AgPd4Sr (space group No. 216), neutral Pd-site vacancy (VPd), periodic cell with 24 atoms
functional: OFR2
density of states within about 0.4 eV of the Fermi energy: 0.641 states/eV per atom

Br4F2Rb2Ta (space group No. 12)
functional: HSE03+SOC
calculated E_gap: 0.0 eV

D023 Al3Zr (space group No. 139), (100)-oriented surface, t_film = 4.0 Å
functional: r²SCAN
density of states within about 0.2 eV of the Fermi energy: 0.547 states/eV per atom

B4HfTi (space group No. 119), (100)-oriented surface, t_film = 4.8 Å
functional: HSE03
remark: doubtful: it includes the strain energy of another functional's geometry
γ_surf: 4.0 J m-2

KCl2 (space group C2/m), (010) surface, 10.8 Å film
functional: LDA
remark: doubtful: it includes the strain energy of another functional's geometry
γ_surf: 0.3 J m-2

As3Nb5P5Ta3 (space group No. 8), neutral P antisite on the As site (PAs) (site 2 of 3), 32-atom host supercell, chemical potentials taken from the elemental phases
functional: r²SCAN
E_f: -0.6 eV

BiCu2LaO2Te2 (space group No. 99), neutral Te-site vacancy (VTe) (site 2 of 2), 32-atom host supercell, chemical potentials taken from the elemental phases
functional: PBEsol
E_f: 2.4 eV

AlAu2Zr3 (space group No. 141), neutral Al antisite on the Au site (AlAu), periodic cell with 48 atoms
functional: r²SCAN
mean outward NN displacement Δr around the defect: -0.034 Å
largest host-atom relaxation distance: 0.118 Å

In4Ga3BSb8 (space group P3m1)
functional: PBEsol
density of states within about 0.4 eV of the Fermi energy: 0.112 states/eV per atom
alloy formation enthalpy from the P3m1 parent compounds InBSb2 and InGaSb2: -1.928 meV per atom

CoGdSi3 (space group No. 107), (100)-oriented surface, t_film = 6.0 Å
functional: HSE06
calculated E_gap: 0.0 eV

Br6Cs2MgSr (space group No. 225)
functional: HSE06
calculated largest spacing between adjacent energy levels near the Fermi level: 5.221 eV
calculated highest occupied to lowest unoccupied eigenvalue gap: 5.221 eV

SrScPt2Zn (space group I-4m2), neutral Pt interstitial, 25-atom cell
functional: PBEsol
density of states within about 0.4 eV of the Fermi energy: 0.516 states/eV per atom

AlNb2Ni3 (space group No. 194)
functional: BEEF-vdW
volume: 14 A^3/atom

BaCaAu2 (space group P4/mmm)
functional: SCAN+rVV10
density of states within about 0.4 eV of the Fermi energy: 0.647 states/eV per atom

Mo2V3Co (space group R-3m)
functional: AM05
volume: 13 A^3/atom

Bi4S2Sb2Te7 (space group No. 1)
functional: HSE06+D3(BJ)
calculated E_gap: 0.6 eV

SrCuS2 (space group Cmcm), (001) surface, 9.0 Å film
functional: HSE06
ionization potential (IP): 5.5 eV

Co2FeGa (space group No. 123), neutral Co antisite on the Fe site (CoFe), 32-atom host supercell, chemical potentials taken from the elemental phases
functional: PET-OMat-S (machine-learned potential)
E_f: 0.5 eV

Ag4AlGa3S8 (space group No. 5)
functional: HSE06
alloy formation enthalpy from the I-42d parent compounds AgGaS2 and AgAlS2: 0.597 meV per atom

Pd2ZnIn (space group Fm-3m), (110) surface, 11.1 Å film
functional: r2SCAN+D3(BJ)
γ_surf: 1.4 J m-2

Ge5Si4Sn3 (space group No. 8), In on the Sn site (InSn) (next to 3 Ge and 1 Sn), sublattice concentration 1/9
functional: LDA
remark: doubtful: it includes the strain energy of another functional's geometry
substitution energy E_sub: 0.3 eV

La2OS2 (space group No. 72), neutral S-site vacancy (VS), periodic cell with 30 atoms
functional: PBEsol
remark: doubtful: the moment doesn't fit the electron count, so bands are partly filled on this k-mesh
net spin magnetisation per cell: 0.922 μB
maximum spin magnetic moment on a single atom: 0.031 μB

InSY3 (space group No. 63), (100)-oriented surface, t_film = 3.9 Å
functional: PBEsol
density of states within about 0.2 eV of the Fermi energy: 1.124 states/eV per atom

MgPb2SSe2 (space group No. 156), (11-20)-oriented surface, t_film = 10.2 Å
functional: HSE06
γ_surf: 0.3 J m-2

AgAlSc4Zn2 (space group No. 166)
functional: optB88-vdW
density of states within about 0.4 eV of the Fermi energy: 0.855 states/eV per atom

Pt8Ni (space group I4/mmm), (001) surface, 5.8 Å film
functional: r²SCAN
calculated E_gap: 0.0 eV

Ta3Ni (space group Pm-3n), Au substituting for Ni, 1 in 8
functional: PET-OMat-S (machine-learned potential)
substitution energy E_sub: 0.1 eV

Ni2O6PbPt (space group No. 146)
functional: HSE06
density of states within about 0.4 eV of the Fermi energy: 0.077 states/eV per atom
maximum spin magnetic moment on a single atom: 1.690 μB

pyrite-type O2Ru, Cu on the Ru site (CuRu), sublattice concentration 1/8
functional: r²SCAN
substitution energy E_sub: 2.0 eV

CoPdSb4 (space group No. 14)
functional: LDA
density of states within about 0.4 eV of the Fermi energy: 0.515 states/eV per atom

In2Al2PAs3 (space group Amm2)
functional: HSE06
calculated largest spacing between adjacent energy levels near the Fermi level: 1.651 eV
calculated highest occupied to lowest unoccupied eigenvalue gap: 1.651 eV

N2TaY (space group No. 62)
functional: r2SCAN+D3(BJ)
density of states within about 0.4 eV of the Fermi energy: 0.191 states/eV per atom